DFT results

The reaction B-N + NH3 → B-NH2 + H-N of one molecule with one B-N bond in non-crystalline sp² BN (at one 1.48 Å bond picked for a low transition state, with the attacked B bonded to 3 N, and the leaving N to 3 B at angles of 102° and 143° to the bond, in the product) was studied in r2SCAN+rVV10 (remark: the glass is a bond-switching model; other bonds change too), where its Bader charge of the attacked B equals 2.27 e, its Bader charge of the leaving N equals -1.94 e, its Bader charge of the molecule's N equals -1.64 e and its Bader charge of the transferred H equals 0.42 e.
the gas-phase dissociation GaMe2(Me-amd) → GaMe(Me-amd) + CH3 (Me-amd: N,N'-dimethylacetamidinato) was studied in B2GP-PLYP-D3(BJ)//ωB97X-D3(BJ) (remark: not checked against measurements), where its bond dissociation energy at 0 K equals 3.28 eV.
An N atom (in C9H24HfN3; bonded to 2 C and Hf) of the adsorbed product of the step Hf(NEtMe)4 → Hf(NEtMe)3* + NEtMe* on adsorbate-free β-Si$_3$N$_4$(0001) (coverage 0.67 per nm²) was studied in HSE06 ΔSCF on r2SCAN+rVV10 geometries (remark: not checked against measurements; the surface is metastable, as it has a lower form; the product may have lower forms), where its core-level N 1s binding-energy shift (relative to N bonded to 2 C and Hf in gaseous Hf(NEtMe)4) equals 1.76 eV.
Within r2SCAN, interstitial F in non-crystalline In-Ga oxide of metal ratio In:Ga = 3:1 (at a site where it rests at charge -1 as a fluoride ion, with F bonded to In at 2.20 Å, In at 2.25 Å, Fermi level at the conduction band minimum, against ½F2) (remark: a learned potential made the glass; not checked against measurements; one site in one model) is found to have a formation energy (charge -1) of -3.03 eV.
Within r2SCAN, a free-standing 1.17 nm thick (110) film of Ta [Im-3m] (5 atomic layers, 300 K, current along [1-1-1]) (remark: not checked against measurements) is found to have a ballistic conductance per width of 18.6 G₀/nm, a ballistic conductance per cross-sectional area of 1.23 ×10¹⁵ S/m², a ratio to the bulk's ballistic conductance per area of 0.721 and a ratio to the bulk's conductivity (at the same constant relaxation time) of 0.571.
Within r2SCAN+rVV10, one CH4 molecule in borophosphosilicate glass with a 3:2:14 molar ratio of boron to phosphorus to silicon (model composition Si$_{28}$B$_6$P$_4$O$_{75}$) (at one cell's bottleneck, in a ring of 5 Si, 1 B, 1 P and 7 O atoms, centred 1.93 Å from the nearest atom of the undisturbed glass, closest contact H to O 2.10 Å, at the transition state) (remark: the glass is a bond-switching model) is found to have a harmonic wavenumber of the guest with the glass held still (highest mode) of 3290 cm-1, a harmonic wavenumber of the guest with the glass held still (2nd highest mode) of 3280 cm-1, a harmonic wavenumber of the guest with the glass held still (3rd highest mode) of 3190 cm-1, a harmonic wavenumber of the guest with the glass held still (4th highest mode) of 3080 cm-1, a harmonic wavenumber of the guest with the glass held still (5th highest mode) of 1600 cm-1 and a harmonic wavenumber of the guest with the glass held still (6th highest mode) of 1570 cm-1.
an isolated pair of neutral Rh and Hg atoms (lowest electronic state found, relative to the separate atoms) was studied in scalar-relativistic r2SCAN (remark: not checked against measurements), where its interaction energy (0.4 Å apart) equals 8073.2 eV, its interaction energy (0.45 Å apart) equals 5619.9 eV, its interaction energy (0.5 Å apart) equals 4025.6 eV, its interaction energy (0.6 Å apart) equals 2218.3 eV, its interaction energy (0.7 Å apart) equals 1280.3 eV and its interaction energy (0.8 Å apart) equals 751.6 eV.
Within optB88-vdW//rev-vdW-DF2, adsorbed HCN on silicon-terminated MoSi$_2$(10$\bar{1}$1) (hexagonal polymorph) (remark: the same calculation in rev-vdW-DF2 missed its lab check) is found to have an adsorption energy (negative if bound) of -2.04 eV and a formation energy (against CH4(g), NH3(g) and H2(g)) of 1.06 eV.
An Ag$_\text{Ga}$ center in ZnInGaO$_4$ [R3m, rhombohedral] was studied in r2SCAN, where its distance from the Ag atom to its nearest neighbour, O (charge 0) equals 1.98 Å, its displacement of the Ag atom from the lattice site (charge 0) equals 0.02 Å, its distance from the Ag atom to its nearest neighbour, O (charge -1) equals 2.09 Å and its displacement of the Ag atom from the lattice site (charge -1) equals 0.04 Å.
Within a collision-limit estimate on PBE0-D3(BJ), the gas-phase reaction Hf(SH)4 → Hf(SH)3 + SH (remark: not checked against measurements) is found to have a log10 of an upper bound on the high-pressure rate constant in s⁻¹ (200 °C) of -25.1, a log10 of an upper bound on the high-pressure rate constant in s⁻¹ (300 °C) of -17.5 and a log10 of an upper bound on the high-pressure rate constant in s⁻¹ (400 °C) of -12.1.
Within PBEsol, perovskite SrHfO3 with 1 Y for Hf and 1 F for O in 8 formula units (lowest arrangement found, stress-free, space group P1, pseudocubic axes a ≤ b ≤ c, single domain at 0 K and fixed strain) (remark: the same calculation in r2SCAN+rVV10 missed its lab check) is found to have a lowest principal static permittivity of 25.9, a middle principal static permittivity of 27.4 and a highest principal static permittivity of 33.6.
monoclinic P21/c ZrO$_2$ co-doped with Ga (12.5%) and Ta (12.5%) on the cation sublattice (stress-free, one quasi-random Zr24Ga4Ta4O64 cell) was studied in HSE06 (remark: not checked against measurements), where its shortest edge of the pseudocubic cell equals 5.096 Å, its middle edge of the pseudocubic cell equals 5.106 Å and its longest edge of the pseudocubic cell equals 5.325 Å.
the CC(O)O/Ru(10$\bar{1}$5) adsorption system was studied in optB88-vdW//rev-vdW-DF2 (remark: the same calculation in rev-vdW-DF2 missed its lab check), where its formation energy (against CH4(g), H2O(g) and H2(g)) equals 1.75 eV.
trimethylgallium adsorbed on clean TiN(100) (coverage 0.86 per nm², intact) was studied in vdW-DF2, where its shortest bond from adsorbate Ga to surface N equals 2.28 Å.
Within r2SCAN+rVV10//rev-vdW-DF2, COH adsorbed on Al-terminated γ-TiAl(110) (remark: the same calculation in rev-vdW-DF2 missed its lab check; the slab's lower magnetic state isn't used) is found to have a formation energy (against CH4(g), H2O(g) and H2(g)) of 1.66 eV.
Within RPBE + defect scattering theory, an Ar$_\text{Mo}$ center in Mo [Im$\bar{3}$m, cubic] is found to have a residual resistivity in the dilute limit of 8.15 μΩ cm per at.%.
A F$_\text{As}$ center in GaAs (charge +1, spin 1/2, about Cs symmetry, nucleus: Ga with 3 As at 2.45 to 2.48 Å, with the most spin) was studied in PBEsol on HSE06 geometries (remark: this charge is never the stable one), where its net spin on the atom (in its Voronoi cell) equals 0.321 electrons.
Within r2SCAN, an O atom (bonded to 1 In, 2 Ga and 1 Zn; 3.23 Å from the defect) at an O vacancy (charge +2; the missing O was bonded to 2 In and 1 Ga; nearest metals In at 2.3 Å, In at 2.3 Å, Ga at 2.4 Å, Zn at 2.6 Å and Zn at 3.4 Å) in a-In–Ga–Zn–O with cation ratio In:Ga:Zn = 4:2:3 (remark: not checked against measurements; a learned potential made the glass; without the cell's charged background, about 0.2 eV higher per unit of positive charge; with the core hole its sign may differ) is found to have an initial-state O 1s binding-energy shift (relative to its element's mean in the defect-free film) of 0.48 eV and an initial-state O 1s binding-energy shift (relative to the same atom without the defect) of 0.16 eV.
Within ωB97X-D3(BJ), an intermediate formed when TiI4 undergoes gas-phase ligand exchange with Al(CH3)2Cl to yield TiClI3 and Al(CH3)2I (singlet spin state, old bonds retained alongside the new) is found to have a Al-I distance (bond that the reaction forms) of 2.65 Å and a Al-I Mayer bond order (bond that the reaction forms) of 0.55.
A Ga$_\text{Al}$ center in alpha-Al$_2$O$_3$ [R$\bar{3}$c, rhombohedral] (charge +1, spin 1/2, about C1 symmetry, nucleus: O with 3 Al at 1.85 to 2.03 Å, with the most spin) was studied in DD-PBE0 on HSE06 geometries, where its isotropic ¹⁷O hyperfine coupling a equals -55.6 MHz, its axial ¹⁷O hyperfine coupling b (A∥ = a + 2b) equals -102 MHz, its quadrupole coupling eQVzz/h of ¹⁷O equals -11.3 MHz and its net spin on the atom (in its Voronoi cell) equals 0.641 electrons.
Within r2SCAN+rVV10, Mg-doped monoclinic HfO$_2$ (P21/c) with Mg on 3.12% of cation sites and charge-compensating vacancies on 1.56% of O sites (clamped to the polar phase's (001) plane at +1% biaxial strain, in its own lowest orientation, one quasi-random Hf31MgO63 cell) (remark: not checked against measurements) is found to have a mean static permittivity (at fixed strain) of 17.6, a static permittivity normal to the film (at fixed strain, with its long axis along the film's normal and its twofold axis in the film's plane) of 14.8, a mean optical permittivity of 4.53, a lowest principal static permittivity (at fixed strain) of 14.5, a middle principal static permittivity (at fixed strain) of 19.0 and a highest principal static permittivity (at fixed strain) of 19.2.
The etch step (*O)3Si(OH) + HF(g) + HF(g) → (*O)2SiF(OH) + *OH + HF(g) (HF breaking the Si-O back bond, with a second HF as the proton's relay) on a-SiO$_2$ (1.4 free OH nm⁻²) (at the Si that starts bonded to O at 1.62, O at 1.63, O at 1.65 and O at 1.66 Å, whose 1.66 Å bond breaks, 1.45 nm² cell) was studied in r2SCAN+rVV10 (remark: one patch of a glass that a learned potential made; one site of one small amorphous model; the surface is metastable, as it has a lower form), where its calculated gap of the thin slab with its surface states (before the step) equals 5.78 eV, its calculated gap of the thin slab with its surface states (at the transition state) equals 5.80 eV and its calculated gap of the thin slab with its surface states (after the step, with any gaseous product gone) equals 6.04 eV.
A P$_\text{Se}$ center in As$_2$Se$_3$ [C2/m, monoclinic] (on the 4i site with 3 As neighbours at a mean 2.64 Å, with the pure elements as reservoirs) was studied in r2SCAN+rVV10 with HSE06 band edges (remark: not checked against measurements), where its formation energy with Fermi level in mid gap equals 0.74 eV and its most stable charge with Fermi level in mid gap equals -1 e.
the second transition state in the aqueous cleavage of the Si-Si bond of Si(SiH3)(CH3)(OH)-SiH3 (a cluster model of silicon with carbon) by OH⁻ (3 further explicit waters, etchant at 1 mol/L, associative path; at this point: Si-Si breaks) was studied in B3LYP-D4/C-PCM, where its Si-Si distance (bond to the leaving group) equals 2.692 Å and its magnitude of the imaginary frequency equals 115 cm-1.